Crystal	System	Theory	Remark	Result
aqueous In-P scission with HF as the etching species (In(OH)₂(H₂O)-PH₂ cluster for InP)	explicit solvation by 6 further H2O, 1 mol dm⁻³ etchant, mechanism in which the metal first coordinates the new ligand	ωB97M-V/SMD//B3LYP-D4	this method missed its lab check; the metal has fewer neighbors than in many solids, so may react far more easily than its film; the metal may hold too few waters; ωB97M-V's barriers on metals are below measured ones	gas-phase electronic component of the free-energy barrier at 25 °C 113.8 kJ/mol; continuum solvation term of the activation Gibbs energy ΔG‡ at 25 °C -21.3 kJ/mol; ΔZPE term of the free-energy barrier ΔG‡ at 25 °C -10.0 kJ/mol; thermal enthalpy part of the Gibbs energy barrier at 25 °C -4.4 kJ/mol; entropy term (-TΔS) of the free energy barrier at 25 °C 12.3 kJ/mol
bare Ir(111) surface	ordered monolayer of the carboxylic acid C3H6O2 (R-COOH → RCOO* + ½ H2, R = ethyl), 3.93 molecules/nm², 1 per cell	rev-vdW-DF2	this kind of calculation missed its lab check	monolayer thickness (top atom of the uncoated surface to top atom of the molecules, excluding H) 4.3 Å
zinc-blende silicon carbide	Zn_Si defect, 3C polytype, charge -1, spin 1/2, about C3v symmetry, nucleus: Si with 4 C at 1.88 to 1.89 Å, 3.43 Å from the atom with the most spin, mean of 3 alike	r2SCAN on HSE06 geometries	the isotropic part lacks core polarization	isotropic ²⁹Si hyperfine parameter A_iso 3.83 MHz; anisotropic HF interaction constant b for ²⁹Si (defined by A∥ = a + 2b) -0.31 MHz
amorphous Ga2O3	one triplet O2 molecule, at one cell's bottleneck, centred 1.44 Å from the nearest atom of the undisturbed glass, closest contact O to Ga 2.16 Å	r2SCAN+rVV10	not checked against measurements; a learned potential made the glass; bonds of the glass change; the search can miss sites where the gas takes an electron or reacts; the gas only turns or shifts at the saddle; the gas is partly an ion, which semilocal DFT favours; some of the gas's spin passes to the glass; the barrier is only a lower bound for its path; a lower path may be missing	E_a for permeation (highest transition state on the easiest route through the glass vs. the free gas) 3.49 eV; migration energy E_m (deepest site to the peak of the lowest-barrier path across the glass) 3.55 eV; zero-point energy (ZPE) correction to the energy barrier for permeation 0.05 eV
Si₃N₄-covered Si(001)	Si atom (bonded to 4 Si at 2.32 to 2.37 Å; 3.2 Å from the defect's centre; 7.9 Å into the Si from the other interface) at interstitial H (charge +1; 8.3 Å into the Si from the interface) in a stack	PBEsol ΔSCF on HSE06 geometries	atoms' shifts narrowly missed their lab check; one small model of the interface; the frozen core made Si's shifts 12% too large in test molecules	ΔE_B(Si 2p) relative to the same atom in the defect-free system 0.36 eV; contribution of initial-state effects to the silicon 2p XPS shift compared with the same atom without the defect 0.36 eV; core-hole screening contribution to the Si 2p shift with respect to the same atom in the absence of the defect 0.00 eV
ZrO₂ in non-crystalline form	reaction Zr-O + HBr → Zr-Br + H-O of one molecule with one Zr-O bond, attack on Zr bonded to 7 O, cleaving one typical 2.18 Å bond to O that links 3 Zr, at 102° and 103° to that bond	transition-state theory on r2SCAN+rVV10	not checked against measurements; a learned potential made the glass; other bonds change too; the search is unsure in glasses with a metal; the attacked bond doesn't fully break; no tunnelling or back reaction	common logarithm of the rate constant in s⁻¹ at T = 400 °C, given a molecule neighboring the bond 11.7; log₁₀ k_eff (effective rate per bond in s⁻¹, equilibrium with 1 bar gas, 400 °C) -27.8; common logarithm of the rate constant in s⁻¹ at T = 900 °C, given a molecule neighboring the bond 12.1; log₁₀ k_eff (effective rate per bond in s⁻¹, equilibrium with 1 bar gas, 900 °C) -14.0
indium zinc oxide (amorphous, 1 In per 2 Zn)	H atom (neighbours Zn at 1.63 Å (which has 4 O), In at 1.84 Å (4 O); nearest O at 2.54 and 2.59 Å) at an O vacancy with one H 2.6 Å away (charge -1; as H on metal; the missing O was bonded to 2 In and 1 Zn; the metals nearest to the vacant site are Zn at 1.7 Å, In at 1.7 Å, In at 1.9 Å, In at 3.2 Å and Zn at 3.7 Å)	HSE06 on r2SCAN geometries	such values missed their lab check, which had only other elements; a learned potential made the glass; metals trap two of the electrons, and in HSE06 such forms are almost never as stable as charge +1	C_Q(²H) 0.059 MHz; EFG tensor asymmetry 0.51
gallium zinc oxide (amorphous, 1 Ga per 5 Zn)	O atom (bonded to 4 Zn; 2.90 Å from the defect) at an O vacancy holding one H (charge +1; as H on metal; the missing O was bonded to 4 Zn; nearest metals Zn at 1.6 Å, Zn at 2.0 Å, Zn at 2.1 Å, Zn at 2.9 Å and Zn at 3.5 Å)	LAK on r2SCAN geometries	such values missed their lab check; a learned potential made the glass	¹⁷O NMR quadrupolar coupling parameter C_Q 2.33 MHz